Computed values

CaZn3O4 (calcium zinc oxide) (No. 38) (+2% biaxial strain in the (010) plane, other dimensions held) was studied in LDA, where its mean electron mass equals 0.23 m_e.

the Ta-Mo compound TaMo (No. 166) was studied in PET-OMat-S (machine-learned potential), where its energy of formation equals -0.11 eV/atom.

PbSiGe2 (No. 156) was studied in PBEsol, where its density of states within about 0.2 eV of the Fermi level equals 0.190 states/eV per atom.

the Zr-Ti compound ZrTi2 (No. 191) (+0.5% biaxial strain in the (0001) plane) was studied in EAM (force field), where its energy relative to the unstrained cell equals 0.704 meV/atom and its mean in-plane stress, positive in tension equals 1.139 GPa.